Simulation summary

La₃CuGa₁₀ (Pmmm)
functional: r2SCAN meta-GGA
ε″ (interband, 0.5 eV): 44
ε″ (interband, 0.75 eV): 36
ε″ (interband, 1 eV): 35
ε″ (interband, 1.25 eV): 33
ε″ (interband, 1.5 eV): 32
ε″ (interband, 2 eV): 25

Ba₂Zn₃Sn (Fmmm)
functional: r2SCAN meta-GGA
ε″ (interband, 0.5 eV): 63
ε″ (interband, 0.75 eV): 46
ε″ (interband, 1 eV): 29
ε″ (interband, 1.25 eV): 23
ε″ (interband, 1.5 eV): 17
ε″ (interband, 2 eV): 8.5

Pd₄AuIn₃ (P4/mmm)
functional: r2SCAN meta-GGA
ε″ (interband, 3 eV): 8.1
ε″ (interband, 5 eV): 6.5

Sc₂VInC (P4/mmm)
functional: r2SCAN meta-GGA
ε″ (interband, 3 eV): 15
ε″ (interband, 5 eV): 8.8